Simulation summary

When WAl (P4/nmm, No. 129) is calculated with DFT-PBEsol, the energy of formation is -0.10 eV per atom.
We ran MACE-MPA-0 (machine-learned potential) on CaMg3O4 (Cmmm, No. 65) and found that its energy of formation is -2.82 eV per atom.
We ran DFT-HSE06 on ordered Al0.375In0.625 (Amm2, No. 38) and found that its energy of formation is 0.17 eV per atom.
We ran DFT (LDA) on As2S5 (Fdd2) and found that its energy of formation is -0.13 eV per atom. Measurements on As2S5 (phase not stated) find a formation enthalpy of -146 kJ/mol (298 K).
We ran DFT-PBEsol on Rh3Au (Pm-3m, No. 221) and found that its energy of formation is 0.19 eV per atom.
When TiNbGe (P-62m, No. 189) is calculated with DFT-PBEsol, the energy of formation is -0.63 eV per atom.
We ran SCAN on SrNaN (I4mm, No. 107) and found that its energy of formation is 0.14 eV per atom.
We ran MACE-MPA-0 (machine-learned potential) on AgAlB4 (P6/mmm, No. 191) and found that its energy of formation is 0.14 eV per atom.
We ran DFT-r2SCAN on Ca2PbSnO6 (P21/c, No. 14) and found that its energy of formation is -2.22 eV per atom.
When Pb2Ge3Si3 (Pm) is calculated with AM05, the energy of formation is 0.26 eV per atom.
When TiNbSi4 (P-1, No. 2) is calculated with DFT-PBEsol, the energy of formation is -0.58 eV per atom.
When ZrTiSnSe6 (P3m1, No. 156) is calculated with DFT (LDA), the energy of formation is -0.93 eV per atom.